We ran transition-state theory on r2SCAN+rVV10 on the reaction C6H13S* + H2O → HexSH + OH* at a full inhibitor layer of hexanethiol (bound by HexSH → C6H13S* + ½ H2; 5.7 per nm²) on pristine Ru(0001) (10 Pa gas pressure, 1.57 nm² cell) (remark: this method missed its lab check on layers' densities and losses; a higher saddle may lie on the way; the loss may only thin the layer) and found that its log10 of the net rate per site in s⁻¹, ignoring competing reactions (150 °C) is -22.5, its log10 of the net rate per site in s⁻¹, ignoring competing reactions (250 °C) is -16.8, its log10 of the net rate per site in s⁻¹, ignoring competing reactions (350 °C) is -12.9 and its log10 of the net rate per site in s⁻¹, ignoring competing reactions (450 °C) is -10.1.
When Ar trapped at a vacancy of Sc in Al3Sc in Pm-3m (Ar next to 12 Al, including the vacancy's formation, Ar taken from Ar gas, removed Sc referred to the pure element) is calculated with PBEsol on rescaled r2SCAN geometries (remark: not checked against measurements), the solution energy (without zero-point energy) is 5.87 eV and the solution energy (with zero-point energy from r2SCAN) is 5.91 eV.
When interstitial H near the interface of amorphous Al2O3 on β-Ga2O3(-201) (4.0 Å into the β-Ga2O3 from interface 2, bonded to 1 O at charge +1, bonded to 2 Ga at charge -1, Fermi level at the VBM of β-Ga2O3, against H2 molecules) is calculated with DFT (r2SCAN) (remark: one site in one model; not checked against measurements), the formation energy (charge +1) is -2.34 eV and the formation energy (charge -1) is 4.53 eV.
When a free-standing (111) film of 5 cation layers cut from monoclinic (P21/c) HfO2 (with 6 H2O taken up on each face per 49 Å² cell) is calculated with r2SCAN+rVV10 (remark: not checked against measurements), the surface stress along the cell's 7.26 Å edge (positive if tensile) is -0.17 N/m, the surface stress perpendicular to the cell's 7.26 Å edge (positive if tensile) is -1.47 N/m and the magnitude of the shear surface stress along the cell's 7.26 Å edge is 1.05 N/m.
When SiMe3(NHSiMe3) adsorbed on β-Si3N4(0001) with 6.0 F and 6.0 NH per nm² (molecular adsorption, coverage 0.67 nm⁻²) is calculated with r2SCAN+rVV10, the deformation energy of the surface is 0.01 eV, the deformation energy of the adsorbate is 0.02 eV, the interaction energy of the deformed adsorbate and surface is -0.61 eV and the nonlocal dispersion term of the adsorption energy is -0.44 eV.
When an O atom (neighbours Zn at 1.94 Å (which has 4 O), In at 2.10 Å (6 O), In at 2.13 Å (6 O), In at 2.32 Å (6 O)) in non-crystalline In–Ga–Zn oxide with [In]:[Ga]:[Zn] = 2:1:3 (pristine, quenched model 1) is calculated with LAK ΔSCF on r2SCAN geometries (remark: not checked against measurements; a learned potential made the glass), the core-level O 1s binding-energy shift (relative to its element's mean in the defect-free film) is -0.30 eV.
When a Zn atom (neighbours O at 1.93, 1.98, 1.98 and 1.99 Å; nearest metal Zn at 2.89 Å; 4.16 Å from the defect) at interstitial H (charge 0; as H on metal; nearest metals Zn at 1.7 Å, Zn at 1.8 Å, Zn at 3.1 Å, Zn at 3.3 Å and Ga at 3.3 Å) in amorphous ternary oxide containing gallium and zinc in a mole ratio of 1 to 5 is calculated with HSE06 on r2SCAN geometries (remark: a learned potential made the glass; the structure isn't a minimum in HSE06; this form is never the stable one in HSE06), the net s spin on the atom (in its PAW sphere) is -0.004 electrons, the net p spin on the atom (in its PAW sphere) is 0.002 electrons and the net d spin on the atom (in its PAW sphere) is 0.012 electrons.
We ran r2SCAN+rVV10 with HSE06 band edges on the fluorine interstitial in AlSb (remark: a lower state may be missing) and found that its highest stable charge is 1 e and its lowest stable charge is -1 e.
We ran RPBE ΔSCF on r2SCAN+rVV10 geometries on an O atom (in H2O; bonded to 2 H, and to Rh of the surface) of reacted H2O2 (split into O (on Rh) and H2O (on Rh)) on bare Rh(111) (coverage 1.01 per nm²) (remark: not checked against measurements; other products may be lower) and found that its core-level O 1s binding-energy shift (relative to O bonded to H and O in gaseous H2O2, after adding the adsorbate-free surface's work function) is -2.79 eV.
We ran LAK + Landauer transport on N at the Σ5 (210)[001] symmetric tilt grain boundary in fcc Ir (interstitial, 6.05 solute atoms per nm²) (remark: the same calculation in r2SCAN missed its lab check on pure metals' clean boundaries) and found that its specific resistance added to the clean boundary's is 0.275 fΩ m², its specific resistance is 0.762 fΩ m², its mean electron reflection probability is 60.6 % and its Landauer conductance per area is 0.7953 ×10¹⁵ S/m².
We ran hybrid DFT (HSE06) on CsCl-type TiBe (r²SCAN geometry) (remark: it may really have a gap in this method) and found that its ballistic conductance per area (across the (001) plane) is 0.235 ×10¹⁵ S/m², its ballistic conductance per area (across the (110) plane) is 0.236 ×10¹⁵ S/m² and its ballistic conductance per area (across the (111) plane) is 0.237 ×10¹⁵ S/m².
When the sodium interstitial in molybdenite (MoS$_2$) in P6$_3$/mmc is calculated with hybrid DFT (HSE06) (remark: a lower state may be missing; this method missed its lab check), the highest stable charge is 1 e and the lowest stable charge is 0.00 e.
We ran r2SCAN on r2SCAN+rVV10 geometries on one Ar atom in organosilica glass (SiCOH) with equimolar CH3 and Si (model composition Si$_{22}$C$_{22}$O$_{33}$H$_{66}$) (bottleneck geometry for a single cell: centre to nearest atom of the empty glass 1.66 Å, shortest guest–glass separation Ar···H 2.53 Å) (remark: not checked against measurements; the glass is a bond-switching model; the gas only turns or shifts at the saddle; one of the path's saddles is unconfirmed, so the barrier may be too low) and found that its barrier to permeation (highest point of the easiest path through the glass, relative to the free gas) is 0.44 eV and its barrier to diffusion (highest point of the easiest path through the glass, relative to the lowest site) is 0.43 eV.
We ran harmonic transition-state theory on RPBE//rev-vdW-DF2 on the decomposition of adsorbed C$_2$H$_2$ to adsorbed CHC and adsorbed H on aluminum-terminated θ-CuAl$_2$(001) with 13.7 preadsorbed oxygen atoms per square nanometer (periodic surface cell of 1.46 square nanometres) (remark: the surface itself rearranges; the layer rearranges into a lower form than its reference; the layer has a lower arrangement that the search missed; counts from the reactant's rearranged layer; may include a further rebuilding of the surface) and found that its log10 of the backward rate constant in s⁻¹ (300 °C, per site at unit coverages) is -13.9.
We ran r2SCAN+rVV10 on the reaction Ru(EtCp)2 → C14H17Ru* + H* (by C-H scission; Ru(EtCp)2 = bis(ethylcyclopentadienyl)ruthenium) on pristine Cu(111) (0.88 nm² periodic slab model) (remark: crowded by its periodic images) and found that its Bader charge of the reacting Cu atom at the transition state is 0.20 e, its Bader charge of the reacting C atom at the transition state is -0.31 e and its Bader charge of the reacting H atom at the transition state is -0.09 e.
When the gas-phase dissociative ionization e⁻ + iPrCp → C5H4 (SMILES [C]1C=CC=C1) + iPr⁺ + 2 e⁻ (parent molecule: isopropylcyclopentadienyl radical) is calculated with ωB97M-V//ωB97X-D3(BJ) (remark: not checked against measurements), the thermochemical threshold energy at 0 K is 11.60 eV.
We ran ωB97M-V//ωB97X-D3(BJ) on the gas-phase dissociation InCl2(OSiH3)⁻ → InCl2 + SiH3O⁻ (remark: not checked against measurements) and found that its dissociation energy at 0 K is 2.88 eV.
When O interstitial in amorphous In-Ga-Zn-O (In:Ga:Zn = 3:1:2) (site with a peroxide configuration at q = 0, one O bonded to two In (2.15, 2.17 Å), the other to Zn (2.00 Å) and In (2.26 Å), E$_F$ at the CBM, referenced to ½O$_2$) is calculated with DD-PBE0 (remark: a learned potential made the glass; not checked against measurements, and a related check on crystals missed; one site in one model), the formation energy (charge 0) is 1.20 eV and the formation energy (charge -2) is -1.23 eV.
When an O vacancy near the interface of Al2O3 on GaN(0001) (2.7 Å into the amorphous Al2O3 from interface 1, the Ga face, (0001), of GaN against Al2O3, total charge 0, reaction: the O vacancy + H2 → 2 H on its cations) is calculated with HISS (remark: one path at one site in one model; not checked against measurements), the energy of the transition state relative to the neutral site alone and H2 in the gas is 0.88 eV and the energy of the final state relative to the neutral site alone and H2 in the gas is -0.94 eV.
We ran PBEsol (partly with r2SCAN force constants) + T-matrix and Boltzmann transport on an iron substitutional on indium in c-In$_2$O$_3$ (indium site of point symmetry S$_6$, charge-neutral, total spin moment 5 μ$_B$ per defect, defect density 1e20 cm⁻³) (remark: the same calculation in r2SCAN missed its lab check; leaves out scattering by the defect's spin or reorientation) and found that its mean phonon-defect scattering rate (0.5 THz) is 0.0075 ns⁻¹, its mean phonon-defect scattering rate (1 THz) is 0.12 ns⁻¹, its mean phonon-defect scattering rate (1.5 THz) is 0.60 ns⁻¹, its mean phonon-defect scattering rate (2 THz) is 1.9 ns⁻¹, its mean phonon-defect scattering rate (3 THz) is 15 ns⁻¹ and its mean phonon-defect scattering rate (4 THz) is 12 ns⁻¹.
We ran DFT (PBEsol) on LiIrIn$_2$ in Fm-3m (remark: not checked against measurements) and found that its squared Drude plasma energy is 48.1 eV².
We ran LAK on r2SCAN geometries on an O atom (bonded to 1 In and 2 Ga; 3.14 Å from the defect) at an O vacancy holding one H (charge -1; as H on metal; the missing O was bonded to 1 Ga and 2 Zn; nearest metals Zn at 1.6 Å, Ga at 1.7 Å, Zn at 2.1 Å, Zn at 2.8 Å and Zn at 3.7 Å) in low-density amorphous InGaZnO$_4$ (5.24 g/cm³) (remark: such values missed their lab check; a learned potential made the glass; it may ionize in a larger cell; metals trap two of the electrons, and in HSE06 such forms are almost never as stable as charge +1) and found that its quadrupole coupling C_Q of ¹⁷O is 4.94 MHz.
We ran CCSD(T)//ωB97X-D3(BJ) on the gas-phase dissociative ionization e⁻ + SiH3(nPr) → SiH3 + nPr⁺ (rearranged) + 2 e⁻ (remark: not checked against measurements) and found that its thermochemical threshold energy at 0 K is 10.88 eV.
We ran r2SCAN+rVV10 on the reaction OH* + aniline → NHPh* + H2O on amorphous Al$_2$O$_3$ film surface with an areal OH density of 7.2/nm² (1.11 nm² periodic slab model) (remark: not checked against measurements; one patch of a glass that a learned potential made; the slab has a lower form) and found that its reaction energy (from the separated reactants to the adsorbed products) is -0.33 eV, its reaction energy (from the separated reactants to the separated products) is 0.28 eV and its desorption energy of the gaseous product is 0.61 eV.
When the reactant complex of the gas-phase ligand exchange WH2Cp2 + AlH3 → WH3Cp + AlH2Cp (multiplicity = 1) is calculated with ωB97X-D3(BJ), the W-C distance (bond that the reaction breaks) is 2.25 Å, the W-C Mayer bond order (bond that the reaction breaks) is 2.49, the Al-H distance (bond that the reaction breaks) is 1.62 Å, the Al-H Mayer bond order (bond that the reaction breaks) is 0.94, the W-H distance (bond that the reaction forms) is 3.56 Å and the W-H Mayer bond order (bond that the reaction forms) is 0.00.
When zinc-blende Al$_{0.75}$Sc$_{0.25}$N co-doped with 8.33% Zn on the cation sublattice and 8.33% O on the anion sublattice (zero pressure, one Al$_{32}$Sc$_{12}$Zn$_4$N$_{44}$O$_4$ SQS) is calculated with r2SCAN+rVV10, the effective coordination number of N is 3.9, the mean bond length of N is 1.934 Å, the effective coordination number of O is 3.5 and the mean bond length of O is 1.980 Å.
When Ni at the Σ3 (111)[1-10] symmetric tilt grain boundary in bcc W (interstitial, 5.75 solute atoms per nm²) is calculated with LAK + Landauer transport (remark: the same calculation in r2SCAN missed its lab check on pure metals' clean boundaries; may not be converged), the specific resistance added to the clean boundary's is -0.54 fΩ m², the specific resistance is 1.14 fΩ m², the mean electron reflection probability is 45.7 % and the Landauer conductance per area is 0.4008 ×10¹⁵ S/m².
When the electron-induced dipolar dissociation of gaseous MoO$_2$(NH$_2$) into O⁻ and MoO(NH$_2$)⁺ is calculated with PBE0-D3(BJ)//ωB97X-D3(BJ) (remark: not checked against measurements), the thermochemical threshold energy at 0 K is 12.65 eV.
We ran CCSD(T)//ωB97X-D3(BJ) on the gas-phase electron-impact dissociative ionization HfF$_2$(OH) + e⁻ → F⁺ + HfF(OH) + 2e⁻ (remark: not checked against measurements) and found that its thermochemical threshold energy at 0 K is 23.86 eV.
When Ti$_5$O$_9$ in P-1 is calculated with rev-vdW-DF2 (remark: open d shells are described poorly without a U; only collinear orders in a small cell were searched), the net magnetic moment per formula unit is 0.86 μB and the largest atomic moment is 0.28 μB.
We ran B2GP-PLYP-D3(BJ)//ωB97X-D3(BJ) on non-resonant production of the Br⁺/Cl⁻ ion pair by electron impact on gaseous BrCl (remark: not checked against measurements) and found that its thermochemical threshold energy at 0 K is 10.21 eV.
When the gas-phase reaction Ti(vinyl)4 → TiH(vinyl)3 + C2H2 is calculated with ωB97M(2)//PBE0-D3(BJ) (remark: not checked against measurements), the reaction enthalpy at 298 K is 147.4 kJ/mol.